Calculated properties

HgGeBi₂ in P3m1 was studied in PW91, where its average DOS within approximately ±0.2 eV of the Fermi level equals 0.487 states/eV per atom and its average v_F equals 4.292 10⁵ m/s.
Within PET-MAD-S 1.6 (machine-learned potential), ordered InP₀.₅As₀.₂₅Sb₀.₂₅ in Cm is found to have a V/N of 28.5 Å³ per atom.